Computed values

According to PET-OMAD-S+D3(BJ) (machine-learned potential), a sheet of BiSbTe3 (space group C2/m) (1 layer) has a heat of formation of -0.03 eV/atom.
At the DFT-r2SCAN level, a PdPt(100) slab (space group P4/nmm) (8.2 Å thick film) shows an electronic DOS in a window of about ±0.2 eV centered on the Fermi energy of 1.908 states/eV per atom.
At the DFT (LDA) level, the (001) surface of diamond cubic Si (space group Fd-3m) (10.9 Å film, hydrogen-capped) shows a valence band maximum below the vacuum level of 5.13 eV.
According to DFT-PBEsol, a Sn3SeTe2(10-10) slab (space group P-3m1) (11.3 Å thick film) has an average nearest-neighbor distance of 2.930 Å, a slab thickness d between the centres of the outermost atoms of 10.21 Å and a min. internuclear distance of 2.805 Å.
At the AM05 level, a (100) film of vanadium dioxide (roughly 9 angstroms thick) shows an electronic DOS in a window of about ±0.2 eV centered on the Fermi energy of 0.430 states/eV per atom, a spin polarization near the Fermi level of 91.19 % and a largest atomic spin magnetic moment of 1.335 μ_B.
According to DFT-PBEsol, a neutral vacancy on the N sublattice (V_N) in θ-tantalum nitride (space group P-6m2) (36 atoms/cell) (remark: doubtful) has an electronic DOS in a window of about ±0.4 eV centered on the Fermi energy of 0.168 states/eV per atom.
According to DFT-PBEsol, Ge on the In site (Ge_In) (site 2 of 2) in In2GaP3 (space group P3m1) (on 1 of 8 sublattice sites) has a calculated maximum gap around the Fermi energy of 0.483 eV and a calculated electronic gap between occupied and empty levels of 0.000 eV.
At the DFT-PBE level, a neutral vacancy on the N sublattice (V_N) (site 6 of 6) in InGaN2 (space group Cm) (36-atom supercell, referenced to the pure elements) shows a defect formation energy of 1.73 eV.
At the DFT-PBEsol level, O substituting for N (site 2 of 4) in YSc7N8 (space group P2/m) (1 in 16) shows a lattice constant a of 5.537 Å, a cell parameter along the b axis of 3.193 Å, a c-axis lattice parameter of 10.61 Å, a mean dopant-site bond length (CN = 6) of 2.280 Å and an atomic volume change ΔΩ/Ω0 of -0.296 %.
At the r2SCAN+D3(BJ) level, Sn substituting for Ti in HfTiS4 (space group P-3m1) (1 in 4) shows a lattice constant a of 3.564 Å, a c-axis lattice parameter of 11.54 Å, a mean dopant-site bond length (CN = 6) of 2.551 Å and an atomic volume change ΔΩ/Ω0 of 2.359 %.
At the rev-vdW-DF2 level, a sheet of SnGeSb4Te8 (space group P2/m) (1 layer) shows an average nearest-neighbor distance of 3.018 Å, a vertical height h between the lowest and highest atoms of 11.07 Å, a lattice constant a of 4.300 Å and a cell parameter along the b axis of 7.466 Å.
According to PBE+D3(BJ), a sheet of Sb2Se2Te (space group R3m) (thickness 1 layer) (remark: doubtful) has a valence band maximum below the vacuum level of 4.91 eV.
According to DFT-PBEsol, a LiBi2(010) slab (space group Cmcm) (7.6 Å thick film) has an electronic DOS in a window of about ±0.2 eV centered on the Fermi energy of 0.474 states/eV per atom.
According to WC, the (11-20) surface of δ-WN (space group P-6m2) (14.4 Å film) (remark: doubtful: it includes the strain energy of another functional's geometry) has a surface energy σ of 2.03 J m-2.
At the PET-OMAD-S+D3(BJ) (machine-learned potential) level, a CsRbH2(11-20) slab (space group R-3m) (11.0 Å thick film) shows a surface energy σ of 0.38 J m-2.
According to DFT-PBEsol, O on the Cl site (O_Cl) in vacancy-ordered double perovskite cesium hexachlorotitanate (on 1 of 24 sublattice sites) has a substitution energy of 1.16 eV.
According to Stillinger-Weber (force field), Hg8Se3STe4 (space group P3m1) has an elastic modulus C44 of 14.99 GPa, a highest Γ-point phonon frequency of the simulation cell of 318.2 cm-1 and a ΔE_mix vs. P3m1 Hg2SeTe and P3m1 Hg2STe of -0.057 meV/atom.
At the DFT-PBEsol level, a neutral vacancy on the In sublattice (V_In) in InAl3Sb4 (space group Amm2) (32 atoms/cell) shows an average displacement of first-nearest-neighbor atoms away from the defect site of -0.444 Å and a maximum atomic displacement in the host lattice of 0.498 Å.
According to HSEsol, InGa2Al3As3P3 (space group P1) (remark: doubtful: it includes the strain energy of another functional's geometry) has a ΔE_mix vs. P1 InGa2Al3As6 and P1 InGa2Al3P6 of 6.561 meV/atom.
At the PBE+D3(BJ) level, a SrCaO2(11-20) slab (space group P-6m2) (3.4 Å thick film) (remark: doubtful: it includes the strain energy of another functional's geometry) shows a surface energy σ of 0.95 J m-2.
At the r2SCAN+rVV10 level, Be3Ti (space group C2/m) shows an electronic DOS in a window of about ±0.4 eV centered on the Fermi energy of 0.333 states/eV per atom, a spin polarization near the Fermi level of 1.79 % and a largest atomic spin magnetic moment of 0.758 μ_B.
At the B3LYP level, P on the C site (P_C) (next to 1 Si and 3 Ti) in TiSiC2 (space group P3m1) (biaxially strained by -1.5% in the ordered crystal's own (0001) plane, 1 out of 16) (remark: doubtful) shows a total magnetization of the cell of 0.500 μ_B and a largest atomic spin magnetic moment of 0.114 μ_B.
According to HSE06@PBE, the (010) surface of Ge2N2O (space group Cmc21) (11.7 Å film) has a calculated VBM–CBM gap of 2.88 eV.
According to DFT (LDA), Ti2MoNi (space group Fm-3m) has an electronic DOS in a window of about ±0.4 eV centered on the Fermi energy of 0.654 states/eV per atom.